## DMATMS adsorbed on the bare Rh(111) surface, 1.01 intact molecules per nm²
r2SCAN+rVV10 results
remark: this method missed its lab check
adsorption energy, negative when adsorption is favourable: -1.54 eV

## clean (0001) surface of ruthenium, reaction NiCp2 → C10H9Ni* + H* (by C-H scission; NiCp2 = bis(cyclopentadienyl)nickel), supercell area of 1.01 nm²
r2SCAN+rVV10 results
remark: not checked against measurements
ΔE, separated reactants → adsorbed products, annealed surface: -4.43 eV

## β-Si3N4(0001) with 6.0 OH and 6.0 NH per nm², ordered monolayer of the silanetriol C8H20O3Si (O-H* + R-Si(OH)3 → O-Si(OH)2R* + H2O, R = octyl), 2 molecules per nm², 1 per cell
rev-vdW-DF2 results
remark: not checked against measurements; the silanes aren't cross-linked
monolayer formation energy per molecule from the uncoated substrate and the vapor (negative values favorable): -1.19 eV
area-normalised energy of reaction between the uncoated substrate and the vapour (negative when exothermic): -2.4 eV/nm²

## wurtzite AlN with Ca on 16.7% of the cation sites and Si on 16.7% of the cation sites, (0001) film at +1% biaxial strain, one quasi-random Al32Ca8Si8N48 cell
r2SCAN+rVV10 results
mean Bader net atomic charge on aluminum: 2.49 e
mean Bader net atomic charge on calcium: 1.43 e
mean Bader net atomic charge on silicon: 3.12 e
mean Bader net atomic charge on nitrogen: -2.42 e

## BH3* dissociation to BH2* + H* on O/Mo(110) with 10.7 O atoms/nm², A = 1.12 nm²
harmonic transition-state theory on r2SCAN+rVV10//rev-vdW-DF2 results
remark: the same calculation in rev-vdW-DF2 missed its lab check on clean surfaces' barriers; the layer has a lower arrangement that the search missed; the barrier may be far too high, as the path may not begin at the reactant's lowest pose; the layer rearranges into a higher form than its reference, and a lower one may exist; the barrier may be too low, as DFT didn't follow the whole path; any barrier to entering the layer is left out
base-10 logarithm of the reaction probability per incident gas molecule at 300 °C, if not blocked by the layer: 0.0

## non-crystalline sp² BN, reaction B-N + H2 → B-H + H-N of one molecule with one B-N bond, one typical site with d(B–N) = 1.45 Å, CN(attacked B) = 3 N, CN(leaving N) = 3 B, ∠B–N–B = 116° and 130° to this bond, evaluated in the reactant complex
r2SCAN+rVV10 results
remark: the glass is a bond-switching model
d(B–N) between the attacked and leaving atoms: 1.47 Å
r(B_attacked–H_mol) for the molecule's attacking atom: 1.76 Å
d(H_attacking–H_transferred): 0.75 Å
interatomic distance between the departing N and the migrating H: 2.20 Å

## hydrogen interstitial in melt-quenched amorphous InGaZnO4 (3 K/ps), structure 3, 168 atoms per cell
r²SCAN results
remark: a learned potential made the glass; not checked against measurements; the RPA puts such levels lower in energy; the trap may ionise in a larger cell
CTL (+1/-1) depth from the CBM, most stable site at each charge: -0.80 eV

## the gas-phase dissociative ionization e⁻ + NbFCl → NbF⁺ + Cl + 2 e⁻
CCSD(T)//ωB97X-D3(BJ) results
remark: not checked against measurements
thermochemical threshold at 0 K: 12.58 eV

## low quartz (silicon(IV) oxide), Sn_Si, spin-1/2 center with charge -1 and roughly C1 symmetry
PBEsol on HSE06 geometries results
remark: a lower, rearranged state exists
combined contribution of all oxygen atoms to the net spin magnetisation: 0.57 electrons
combined contribution of all silicon atoms to the net spin magnetisation: 0.03 electrons
combined contribution of all tin atoms to the net spin magnetisation: 0.40 electrons

## 5-atom Al cluster on H-passivated Si(111) with one H per surface Si atom, not reacted with the substrate
r2SCAN+rVV10 results
remark: this method missed its lab check; a larger cell may hold a lower, longer shape; rests on an intact structure that is metastable against reacting with the surface; the heaped form may be barely stable, or a saddle
energy of the heaped or upright form less the flat-lying form: -0.11 eV

## amorphous In-Ga-Zn oxide (In:Ga:Zn = 1:3:6), Zn atom (bonded to 4 O; 3.97 Å from the defect) at an O vacancy holding one H (charge +1; as H on metal; the missing O was bonded to 1 Ga and 3 Zn; nearest metals Ga at 1.7 Å, Zn at 2.1 Å, Zn at 2.4 Å, Zn at 2.8 Å and Zn at 3.3 Å)
r²SCAN results
remark: such values missed their lab check; a learned potential made the glass; the sign means little, as η is near 1
⁶⁷Zn quadrupolar coupling constant C_Q: 31.3 MHz
electric-field-gradient (EFG) asymmetry η: 0.93

## gas-phase reaction GaEt3(OH2) → GaEt3 + H2O
ωB97M-V//PBE0-D3(BJ) results
remark: this method missed its lab check
bond dissociation enthalpy at 298 K: 38.4 kJ/mol
G(products) − G(reactants) at 298 K and 1 bar: -1 kJ/mol
G(products) − G(reactants) at 500 K and 1 bar: -27 kJ/mol
G(products) − G(reactants) at 700 K and 1 bar: -52 kJ/mol